{"formula": "Sb8Se9S3", "sg": "P-1", "case": "Pt on Sb's site", "xc": "r²SCAN+rVV10, against HSE06's band edges", "donor ionisation energy (EC − ED) [eV]": 1.00, "acceptor level above the VBM [eV]": 0.49, "min(ET − EV, EC − ET) for the deepest defect level [eV]": 0.49, "defect emission peak energy [eV]": 0.65, "classical energy barrier to non-radiative capture at the defect [eV]": 0.31}
{"formula": "hexagonal Bi2Ge2Te5", "sg": "No. 164", "xc": "r²SCAN+rVV10", "atomic volume [A^3/atom]": 31.2}